| Crystal | Symmetry | Method | Result |
|---|---|---|---|
| Zn3Al2 | R-3m, rhombohedral | DFT-r2SCAN | average Bader volume per Zn atom 16.3 Å³; average Bader volume per Al atom 13.2 Å³ |
| Sc3Ru | Cmcm, orthorhombic | DFT-r2SCAN | average Bader volume per Sc atom 15.8 Å³; average Bader volume per Ru atom 36.7 Å³ |
| ScCoAs2 | P4/nmm, tetragonal | DFT-r2SCAN | average Bader volume per Sc atom 10.9 Å³; average Bader volume per Co atom 12.0 Å³; average Bader volume per As atom 21.1 Å³ |
| Ra3SiO5 | I4/mcm, tetragonal | DFT-r2SCAN | average Bader volume per Ra atom 26.5 Å³; average Bader volume per Si atom 2.8 Å³; average Bader volume per O atom 16.1 Å³ |